Simulation summary

Formula  Symmetry  Functional  Remark  Result
BiCrAsO6  C2  r2SCAN+U and HSE06  -  strongest infrared line 494 cm-1; strongest infrared line's intensity 1735 km/mol; total infrared intensity 10744 km/mol; highest polar longitudinal frequency 758 cm-1
Ga5 H1 O8  P63mc  r2SCAN meta-GGA  signs depend on the cell's orientation  Pockels coefficient (r33) 0.73 pm/V; Pockels coefficient (r13) 0.35 pm/V; Pockels coefficient (r51) 0.23 pm/V
Cu2 Ge1 Ni1 O4  P2/m  r2SCAN+U  -  rms displacement at 298 K (Cu, a) 0.115 Å; rms displacement at 298 K (Cu, b) 0.113 Å; rms displacement at 298 K (Cu, c) 0.067 Å; rms displacement at 298 K (Ni, a) 0.058 Å; rms displacement at 298 K (Ni, b) 0.062 Å; rms displacement at 298 K (Ni, c) 0.071 Å
Er1 Pt2 Si2  P4/nmm  r2SCAN meta-GGA  -  highest mode slope 5.6 cm-1/GPa; highest mode Gruneisen parameter 2.29; least Gruneisen parameter of modes from 50 cm-1 1.4; bulk modulus 168 GPa